At the DFT (r2SCAN) level, BaCaSn (space group Pnma) shows a bulk modulus of 30 GPa.

At the DFT (r2SCAN) level, Sr2Cu5Al5 (space group Amm2) shows a bulk modulus of 75 GPa.

According to r2SCAN+rVV10, Hg2SnSiP4 (space group I-4) has a bulk modulus of 77 GPa.

At the r2SCAN+rVV10 level, ScSe2S (space group Cmcm) shows a bulk modulus of 63 GPa.

At the DFT (r2SCAN) level, Co2PdSe4 (space group Fd-3m) shows a bulk modulus of 108 GPa.

According to r2SCAN+rVV10, Ba3In2 (space group C2/c) has a bulk modulus of 23 GPa.

According to DFT (r2SCAN), Ca4Fe2O7 (space group Cmce) has a bulk modulus of 124 GPa.

According to DFT (r2SCAN), Tm2Ni12As7 (space group P-6) has a bulk modulus of 163 GPa.

According to DFT (r2SCAN), Fe5Pt3 (space group Cmmm) has a bulk modulus of 201 GPa.

According to r2SCAN+rVV10, FeSb3C8N8H20F24 (space group P1) has a bulk modulus of 20 GPa.

At the DFT (r2SCAN) level, double perovskite Ca2NiOsO6 shows a bulk modulus of 160 GPa.

At the DFT (r2SCAN) level, Zr48TiSi15 (space group P1) shows a bulk modulus of 115 GPa.